First-principles data

| crystal | symmetry | system | functional | remark | result |
|---|---|---|---|---|---|
| Zr₆FeBi₂ | P31m | neutral Zr monovacancy (14-fold site), 27-atom cell | r2SCAN meta-GGA | doubtful: a label or description may not fit the structure that was computed | mean radial displacement of the defect's first coordination shell (positive outward) -0.151 angstrom |
| Y8CN3 | R-3m | La substituting for Y (next to 3 N), 1 in 32 | r2SCAN meta-GGA | - | lattice parameter a 7.084 angstrom; unit-cell parameter c 17.89 angstrom; doped-site bond distance d_avg, averaged over the 3 nearest neighbours 2.624 angstrom; change in cell volume per atom 0.782 % |
| CaNiCN | P4/nmm | - | r2SCAN meta-GGA | - | density of electronic states g(E) within roughly 0.4 eV on either side of the Fermi level 0.288 states/eV per atom |
| MgSbSe2I | C2/m | (100) surface, 6.6 Å film | DFT-LDA | - | EA 4.7 eV |
| ordered Cd₀.₆₂₅Hg₀.₃₇₅S₀.₅Se₀.₅ | R3m | neutral Hg interstitial, 48-atom cell, from the pure elements | GGA-PBEsol | - | formation energy 1.6 eV |
| MgSeO4 | I-4 | (100) surface, 13.5 Å film | GGA-PBEsol | - | surface energy per unit area 0.4 J/m^2 |
| NaLi₂MoF₆ | R-3 | Cl incorporated on the F sublattice, 1 in 24 | DD-r²SCANH | - | calculated widest band gap in the vicinity of the Fermi level 7.995 eV; calculated highest occupied to lowest unoccupied eigenvalue gap 7.995 eV; net magnetic moment of the simulation cell (spin only) 12 μ_B; maximum spin magnetic moment on a single atom 2.042 μ_B |
| TaMn4Al3 | P4/mmm | (110) surface, 4.2 Å film | HISS | - | magnetic moment 1.7 μB per atom |
| AgZn₂InS₄ | I-42m | Cu incorporated on the Zn sublattice, 1 in 10 | r²SCAN+D3(BJ) | - | net magnetic moment of the simulation cell (spin only) 1 μ_B; maximum spin magnetic moment on a single atom 0.331 μ_B |
| double perovskite Ca₂OsInO₆ | - | neutral Ca monovacancy, 40-atom cell | r²SCAN+rVV10 | not the ground state | calculated widest band gap in the vicinity of the Fermi level 0.532 eV; calculated highest occupied to lowest unoccupied eigenvalue gap 0.000 eV |
| Ti2NbGe6 | - | (001) film, about 14 Å thick ({0001} on the underlying hexagonal axes), with Mo for the outermost Ti | optB88-vdW | - | workfunction 4.6 eV |
| LaNiCuSi₂(100) | I-4m2 | 8.2 Å film | r2SCAN meta-GGA | - | surface energy per unit area 1.6 J/m^2 |
| Zr₄N₅ | I4/m | - | r2SCAN meta-GGA | - | atomic volume 13 A^3/atom |
| CaLaPd4Ge2 | P-6m2 | Al substituting for Ge, 1 in 8 | GGA-PBEsol | - | ΔE_sub -0.3 eV |
| SiSe2 | P-4m2 | sheet, 2 layers | HSE06+D3 | - | electron band mass 0.24 m_0 |
| discandium carbide | P-3m1 | vanadium incorporated on the Sc sublattice, 1 in 18 | HSEsol | - | density of electronic states g(E) within roughly 0.4 eV on either side of the Fermi level 0.633 states/eV per atom |
| W3MoSi8 | Cmmm | - | optB88-vdW | - | density of electronic states g(E) within roughly 0.4 eV on either side of the Fermi level 0.129 states/eV per atom |
| AgCuAl(001) | P2₁/m | 8.2 Å film | r2SCAN meta-GGA | - | calculated electronic band gap 0.0 eV |
| MnFeCoNi(11-20) | P3m1 | 7.3 Å film | MEAM (force field) | - | surface energy per unit area 2.0 J/m^2 |
| La₂Ir₃PdAl₄ | P-4m2 | neutral Al antisite on the Pd site, 40-atom cell, from the pure elements | rev-vdW-DF2 | doubtful: it includes the strain energy of another functional's geometry | formation energy 1.3 eV |
| In₆GaTe₆Se | Cm | neutral Te monovacancy (site 4 of 6), 42-atom cell | HSE06 hybrid DFT | - | density of electronic states g(E) within roughly 0.4 eV on either side of the Fermi level 0.306 states/eV per atom |
| ordered Sn₀.₅Ge₃.₅C(100) | I-4m2 | 5.6 Å film | HISS | doubtful: it includes the strain energy of another functional's geometry | surface energy per unit area 1.0 J/m^2 |
| PdAu7Ag4 | P-1 | neutral Ag-on-Au antisite (site 4 of 4), 24-atom cell, from the pure elements | r2SCAN meta-GGA | - | formation energy -0.1 eV |
| CrNiF₆ | R-3 | Cl incorporated on the F sublattice, 1 in 24 | r²SCAN+rVV10 | - | net magnetic moment of the simulation cell (spin only) 0.000 μ_B; maximum spin magnetic moment on a single atom 1.853 μ_B |
| Ba₄Cu₃O₆Se | Im-3m | neutral Cu monovacancy, 28-atom cell, from the pure elements | r2SCAN meta-GGA | - | formation energy 1.6 eV |
| Y3IrAg2 | P-3m1 | (10-10) surface, 4.3 Å film | vdW-DF3-opt2 | doubtful: it includes the strain energy of another functional's geometry | surface energy per unit area 1.3 J/m^2 |
| TaW₂ | I4/mmm | Ti incorporated on the W sublattice, 1 in 18 | HSE06 hybrid DFT | - | ΔE_sub 0.6 eV |
| Sr₆Sn₂O | P-3m1 | - | r2SCAN meta-GGA | - | elastic constant C44 10.53 GPa; Poisson's ratio (Voigt–Reuss–Hill average) 0.249; polycrystalline longitudinal sound velocity 3.572 km s⁻¹; polycrystalline transverse sound velocity 2.064 km s⁻¹; Debye temperature from elastic constants 214.8 K |
| V₂MnPd₆(100) | C2/m | 8.1 Å film | r2SCAN meta-GGA | - | average nearest-neighbor distance 2.591 angstrom; slab thickness between the outermost nuclei 6.839 angstrom; shortest interatomic distance 2.540 angstrom |
| CoPt5 | - | (110) film, about 8 Å thick ({100} on the underlying cubic axes), with Ir for the outermost Co | DFT-LDA | - | workfunction 5.7 eV |
| BaTaO₃ | Pm-3m | - | DFT-LDA | - | atomic volume 13 A^3/atom |
| Ba₂NiZn | R3m | - | WC | - | lowest optical phonon frequency at Γ (imaginary shown as negative) 43.58 1/cm |